Computed values

CaCd2ZnSe4 in R3m was studied in WC, where its calculated minimum direct band gap equals 0.908 eV.
F1 H1 La2 S1 Se1 in P-6m2 ((2,2) superlattice) was studied in r2SCAN, where its formation energy equals -2.6 eV/atom.
Within PBEsol, Cl6 Li2 Os1 in R-3 is found to have a net magnetization of 0.2 μ_B/atom.
Within PBEsol, Al2 Ru3 Sn1 in P-3m1 is found to have a formation energy of -0.5 eV/atom.
Within rVV10, H3 Li1 O1 S1 in C2/m is found to have a maximum phonon frequency at Γ (simulation cell) of 3641 cm^-1.
Within DD-r2SCANH, Cs2TeN2 in R-3m is found to have a calculated bandgap energy of 2.8 eV.
rutile MgF2 was studied in r2SCAN, where its elastic tensor component C33 equals 216.8 GPa, its elastic tensor component C44 equals 58.85 GPa, its Poisson's ratio (Voigt–Reuss–Hill average) equals 0.280, its isotropic aggregate VP equals 7.606 km s⁻¹, its isotropic aggregate VS equals 4.206 km s⁻¹ and its Debye temperature from elastic constants equals 632.6 K. As measured, it has a C33 of 201 GPa (single crystal), a C44 of 55.2 GPa (single crystal, 298 K, ultrasonic pulse), a Poisson's ratio of 0.269, a longitudinal speed of sound of 7.41 km/s (rutile, polycrystal, 298 K, ultrasonic pulse), a transverse speed of sound of 4.164 km/s (rutile, polycrystal, 298 K, ultrasonic pulse) and a Debye temperature of 535 K (tetragonal, single crystal).
Ba2PtSe in P4/mmm was studied in PBEsol, where its softest optical mode frequency at q = 0 (negative if unstable) equals 37.62 cm^-1.
Cd2 Mg1 S3 in Immm was studied in PBEsol, where its formation energy equals -0.8 eV/atom.
Ga1 Mg2 Si1 in Amm2 (-1.5% strain applied along the [100] axis) was studied in TM (remark: doubtful: the cell isn't fully relaxed), where its mean atomic volume equals 19 Å³ per atom.
Cr2 Hf6 In3 Nb1 in Cmmm was studied in MACE-MPA-0 (machine-learned potential), where its incompressibility equals 116 GPa.
Co2 Mo1 in Fd-3m was studied in PBEsol, where its incompressibility equals 271 GPa.
Within vdW-DF2, Ag2 Bi2 O2 S1 Se1 in P4mm is found to have a formation energy of -0.7 eV/atom.
Mg1 O2 Zn1 in Cmmm (+0.5% (001) biaxial strain) was studied in PET-MAD-S 1.6 (machine-learned potential), where its strain-induced change in total energy equals 0.268 meV atom⁻¹ and its mean biaxial stress (tension positive) equals 0.688 GPa.
As3 La4 Sb1 in Cmmm was studied in PET-OMAD-S (machine-learned potential), where its isotropic shear modulus μ (Hill approximation) equals 13.56 GPa, its polycrystalline Young's modulus (Hill) equals 37.90 GPa, its Poisson's ratio (Voigt–Reuss–Hill average) equals 0.398, its isotropic aggregate VP equals 3.593 km s⁻¹, its isotropic aggregate VS equals 1.481 km s⁻¹ and its Debye temperature from elastic constants equals 160.1 K.
Within HSE06, Co2 Mo1 Nb3 in Fmm2 (remark: doubtful: it includes the strain energy of another functional's geometry) is found to have a formation energy of 0.1 eV/atom.
NaZnSeH in R-3m was studied in r2SCAN+D4, where its calculated minimum direct band gap equals 2.782 eV.
Within revTPSS, Ru1 Sc1 Zn1 Zr1 in F-43m is found to have a formation energy of -0.4 eV/atom.
Within HSE06, As1 Cs2 Li4 Sb1 in Pmm2 is found to have a softest optical mode frequency at q = 0 (negative if unstable) of 29.66 cm^-1.
Al3 Co1 Ga2 Nb3 in P-62m was studied in HSE12 (remark: doubtful: the cell isn't fully relaxed), where its mean atomic volume equals 15 Å³ per atom.
Ca1 Co1 O6 Pt1 in P312 was studied in r2SCAN, where its formation energy equals -1.3 eV/atom.
MgO in Fm-3m (+3.6% biaxial strain in the (110) plane, other dimensions held) was studied in GLLB-SC, where its calculated minimum direct band gap equals 7.434 eV. As measured, unstrained MgO (rocksalt, Fm-3m) has a band gap of 7.5 eV (direct).
Within r2SCAN, CsAuCl6 in R-3 is found to have a calculated bandgap energy of 1.4 eV.
Cu1 La1 Sn1 in P6_3mc was studied in HSE06 (remark: doubtful; without LO-TO splitting), where its ω_max(Γ) equals 180 cm^-1.